DFT results

DFT-r2SCAN predicts that the molybdenum oxide MoO3 in P63, #173 ((10-10) in-plane biaxial strain of +2.4%, no out-of-plane cell relaxation) has an average distance from each atom to its closest neighbor of 1.755 angstrom, a d_min(Mo–first shell) of 1.753 angstrom and a longest Mo bond length in the first coordination shell of 1.758 angstrom.
DFT-r2SCAN predicts that the lead titanium oxide PbTiO3 in Pm-3m, #221 (lattice parameters set to PbWO3 values) has an average distance from each atom to its closest neighbor of 2.166 angstrom and an average of the 6 shortest interatomic distances from the Ti site of 2.001 angstrom.
DFT-r2SCAN predicts that the strontium titanium aluminum oxide Sr2TiAlO6 in Fm-3m, #225 (lattice parameters set to Sr2ZrAlO6 values) has an average distance from each atom to its closest neighbor of 2.136 angstrom and an average of the 6 shortest interatomic distances from the Ti site of 2.001 angstrom.
DFT-r2SCAN predicts that the lutetium zirconium indium oxide Lu2ZrInO in P4/mmm, #123 (lattice parameters set to Y2ZrInO values) has an average distance from each atom to its closest neighbor of 2.503 angstrom and an average of the 2 shortest interatomic distances from the Lu site of 2.419 angstrom.
DFT-r2SCAN gives the Ba-Al-Zn-Ga compound BaAlZn2Ga2 in P-3m1, #164 (lattice parameters set to BaMgZn2Ga2 values) an average distance from each atom to its closest neighbor of 2.759 angstrom and an average of the 12 shortest interatomic distances from the Al site of 2.928 angstrom.
DFT-HSE06 predicts that ScAg2CsP2O8 in P-3m1, #164 (lattice parameters set to CsK2ScP2O8 values) has an average distance from each atom to its closest neighbor of 1.826 angstrom and an average of the 7 shortest interatomic distances from the Ag site of 2.860 angstrom.
DFT-r2SCAN predicts that the Hf-W-Ni compound Hf2WNi in P4/mmm, #123 (lattice parameters set to Ti2WNi values) has an average distance from each atom to its closest neighbor of 2.658 angstrom and an average of the 14 shortest interatomic distances from the Hf site of 2.850 angstrom.
DFT-r2SCAN gives the Ba-Mg-Al compound Ba4MgAl in P4/mmm, #123 (lattice parameters set to Ba4MgIn values) an average distance from each atom to its closest neighbor of 3.681 angstrom and an average of the 8 shortest interatomic distances from the Al site of 3.614 angstrom.
DFT-r2SCAN predicts that the indium oxide In2O in P63mc, #186 (lattice parameters set to Sc2O values) has an average distance from each atom to its closest neighbor of 2.320 angstrom and an average of the 3 shortest interatomic distances from the In site of 2.353 angstrom.
DFT-HSE06 predicts that SnSTe in I212121, #24 (uniaxially strained by -3% along [100], zero transverse strain) has an average distance from each atom to its closest neighbor of 2.526 angstrom, a d_min(Te–first shell) of 2.739 angstrom and a longest Te bond length in the first coordination shell of 2.739 angstrom.
DFT-r2SCAN predicts that GaAl2BAs4 in P3m1 (on the lattice of GaAl2BP4) has an average distance from each atom to its closest neighbor of 2.232 angstrom and a mean radius of the first coordination shell around the arsenic site of 2.278 angstrom.
DFT-r2SCAN predicts that the Ti-Zn-Ga compound Ti2Zn3Ga in Pmm2, #25 (lattice parameters set to Zr2Zn3Ga values) has an average distance from each atom to its closest neighbor of 2.610 angstrom and an average of the 14 shortest interatomic distances from the Ti site of 2.991 angstrom.
DFT-HSE06 predicts that the bismuth niobium oxide BiNbO4 in P2/c, #13 (lattice parameters set to InNbO4 values) has an average distance from each atom to its closest neighbor of 1.932 angstrom and an average of the 6 shortest interatomic distances from the Bi site of 2.301 angstrom.
DFT-PBEsol gives the Sc-Mn-Co compound ScMnCo4 in F-43m, #216 (lattice parameters set to YMnCo4 values) an average distance from each atom to its closest neighbor of 2.550 angstrom and an average of the 16 shortest interatomic distances from the Sc site of 2.867 angstrom.
DFT-HSE06 predicts that the manganese zinc telluride MnZn3Te4 in P-42m, #111 ((110) in-plane biaxial strain of +1.6%, no out-of-plane cell relaxation) has an average distance from each atom to its closest neighbor of 2.703 angstrom, a d_min(Zn–first shell) of 2.694 angstrom and a longest Zn bond length in the first coordination shell of 2.706 angstrom.
DFT-PBEsol predicts that the barium vanadium nickel phosphide BaVNiP2 in I-4m2, #119 ((110) in-plane biaxial strain of +1.6%, no out-of-plane cell relaxation) has an average distance from each atom to its closest neighbor of 2.514 angstrom, a d_min(V–first shell) of 2.305 angstrom and a longest V bond length in the first coordination shell of 2.305 angstrom.